Computed values

formula, symmetry, system, method, E_f [eV per atom]
Ca2Rh2SiGeN2, P21/m, 2 + 2 superlattice, DFT-PBEsol, -0.95